First-principles data

r2SCAN-D4//PBE0-D3(BJ) predicts that the gas-phase reaction Zn(tBu)2 → Zn(tBu) + tBu (remark: the same calculation in ωB97M-V missed its lab check) has a bond strength as the dissociation enthalpy at T = 298 K of 202.4 kJ/mol.
ωB97M-V//PBE0-D3(BJ) predicts that the gas-phase reaction InF2(OH) → InF(OH) + F (remark: not checked against measurements) has a bond strength as the dissociation enthalpy at T = 298 K of 436.0 kJ/mol, a ΔG (298 K, 1 bar) of 397 kJ/mol, a ΔG (500 K, 1 bar) of 369 kJ/mol and a ΔG (700 K, 1 bar) of 342 kJ/mol.
CCSD(T)//PBE0-D3(BJ) predicts that the gas-phase reaction B(NMe2)(OH)2 → B(OH)2 + NMe2 (remark: not checked against measurements) has a bond strength as the dissociation enthalpy at T = 298 K of 488.6 kJ/mol.
PBE0-D3(BJ) gives the gas-phase reaction ZnF(OH) → Zn(OH) + F a bond strength as the dissociation enthalpy at T = 298 K of 495.7 kJ/mol and an entropy of reaction at 298 K and 1 bar of 134 J/(mol K).